A (100) slab of ordered Ta0.5Nb0.5Mo (Cmm2) (9.5 Å thin film) was studied in HSE12s+SOC (remark: doubtful: it includes the strain energy of another functional's geometry), where its surface formation energy equals 3.33 J m⁻². Within r²SCAN, a (010) slab of Na3Sr2CaSb2Bi (Amm2) (20.9 Å thin film) is found to have an EA of 1.98 eV.